Computed values

DFT-r2SCAN predicts that a neutral vacant Ba site (Va(Ba)) (site 2 of 2) in LiBa3Ru2O9 [P-3m1, #164] (30-atom supercell) has an electronic density of states near the Fermi level (within about 0.4 eV) of 0.634 states/eV per atom.
DFT-PBEsol gives Y3GeTe2 [P-3m1, #164] an electronic density of states near the Fermi level (within about 0.4 eV) of 0.326 states/eV per atom.
DFT-r2SCAN predicts that a neutral vacant Ga site (Va(Ga)) in BaPt2Ga2 [I4/mmm, #139] (25-atom supercell) has an electronic density of states near the Fermi level (within about 0.4 eV) of 0.480 states/eV per atom.
r2SCAN+rVV10 gives Ni at the Cu position (Ni(Cu)) in Sr2Cu [I4/mcm, #140] (sublattice concentration 1/8) an electronic density of states near the Fermi level (within about 0.4 eV) of 0.752 states/eV per atom.
HSEsol gives Si at the Ga position (Si(Ga)) in Ba2Pt5Ga4 [Fmmm, #69] (sublattice concentration 1/12) an electronic density of states near the Fermi level (within about 0.4 eV) of 0.296 states/eV per atom.
DFT-HSE06 predicts that Co at the Ni position (Co(Ni)) (4-fold site) in Y2IrNi3Ga4 [C222, #21] (sublattice concentration 1/9) has an electronic density of states near the Fermi level (within about 0.4 eV) of 0.439 states/eV per atom.
DFT-PBEsol predicts that Mo at the Ge position (Mo(Ge)) in dinickel germanide (Ni2Ge) [P6_3/mmc, #194] (doped with 25% molybdenum) has an electronic density of states near the Fermi level (within about 0.4 eV) of 0.754 states/eV per atom.
r2SCAN+D3(BJ) predicts that neutral Ti on the Al site (Ti(Al)) in Ti5Ru4Al [P4/mmm, #123] (40-atom supercell) has an electronic density of states near the Fermi level (within about 0.4 eV) of 0.425 states/eV per atom.
DFT-HSE06 gives Fe at the Rh position (Fe(Rh)) (11-fold site) in NbRh5Si [P4/mmm, #123] (sublattice concentration 1/20) an electronic density of states near the Fermi level (within about 0.4 eV) of 0.459 states/eV per atom, a spin polarization near E_F of 3.65 %, a total spin moment per cell of 3.576 μB and a largest on-site spin moment of 3.505 μB.
r2SCAN+rVV10 predicts that Sb at the Te position (Sb(Te)) (site 2 of 2) in Ta2MoSe4Te2 [P3m1, #156] (sublattice concentration 1/8) (remark: doubtful: the cells may differ in a second way, such as a distortion that only some of them made, so their differences needn't come from the stated change) has an electronic density of states near the Fermi level (within about 0.4 eV) of 0.549 states/eV per atom.
DFT-r2SCAN predicts that BaZnIn [C2/m, #12] has an electronic density of states near the Fermi level (within about 0.4 eV) of 0.652 states/eV per atom.
DFT (LDA) gives Hf2Pt9Pd [P4/mmm, #123] (remark: doubtful) an electronic density of states near the Fermi level (within about 0.4 eV) of 0.835 states/eV per atom.
DFT (LDA) predicts that BaRu2O8 [C2/m] has an electronic density of states near the Fermi level (within about 0.4 eV) of 0.710 states/eV per atom, a spin polarization near E_F of 22.86 % and a largest on-site spin moment of 0.417 μB.
DFT (LDA) predicts that a neutral vacant Pt site (Va(Pt)) (next to 4 Ni and 8 Pt) in CrPt6Ni [P4/mmm, #123] (32-atom supercell) (remark: doubtful) has an electronic density of states near the Fermi level (within about 0.4 eV) of 1.410 states/eV per atom, a spin polarization near E_F of 32.73 %, a total spin moment per cell of 6.674 μB and a largest on-site spin moment of 2.659 μB.
DFT (LDA) predicts that a neutral Sn vacancy (site 1 of 3) in SnSi3 [P3m1] (36-atom cell) has an electronic density of states near the Fermi level (within about 0.4 eV) of 0.204 states/eV per atom.
SG4 predicts that Mg at the Ti position (Mg(Ti)) in TiCuAl6 [P4/mmm, #123] (sublattice concentration 1/4) has an electronic density of states near the Fermi level (within about 0.4 eV) of 0.460 states/eV per atom.
DFT-PBEsol gives La3Ni2Si3 [Cmcm, #63] an electronic density of states near the Fermi level (within about 0.4 eV) of 0.728 states/eV per atom, a Hill shear modulus of 36.36 GPa, a Young's modulus (Voigt–Reuss–Hill average) of 95.14 GPa, a Hill-averaged Poisson ratio of 0.308, a polycrystalline longitudinal elastic wave velocity v_l of 4.641 km/s and an aggregate shear-wave velocity V_S of 2.442 km/s.
DFT-PBEsol gives Sc5PBi3As [Imm2, #44] an electronic density of states near the Fermi level (within about 0.4 eV) of 0.282 states/eV per atom and a ΔE_mix vs. Immm Sc5PBi4 and Immm Sc5PAs4 of 12.19 meV atom⁻¹.
DFT-PBEsol predicts that Pb at the Ta position (Pb(Ta)) in TaPd [P4/nmm, #129] (sublattice concentration 1/16) has an electronic density of states near the Fermi level (within about 0.4 eV) of 0.523 states/eV per atom.
DFT (LDA) gives neutral Al on the Cu site (Al(Cu)) in AgCuAl6 [Fm-3m, #225] (32-atom supercell) an electronic density of states near the Fermi level (within about 0.4 eV) of 0.403 states/eV per atom.
DFT-HSE06 predicts that Ni at the Cu position (Ni(Cu)) (next to 12 Cu) in AgCu4 [I4/mmm, #139] (sublattice concentration 1/20) has an electronic density of states near the Fermi level (within about 0.4 eV) of 0.239 states/eV per atom.
DFT-r2SCAN predicts that Sn at the Al position (Sn(Al)) in 211 MAX phase Nb2AlC (doped with 12.5% tin) has an electronic density of states near the Fermi level (within about 0.4 eV) of 0.351 states/eV per atom.
HSE12s gives Hf4SiC2 [P21/m] an electronic density of states near the Fermi level (within about 0.4 eV) of 0.309 states/eV per atom.
rev-vdW-DF2 gives beta-Ti3Au [Pm-3n, #223] an electronic density of states near the Fermi level (within about 0.4 eV) of 1.114 states/eV per atom.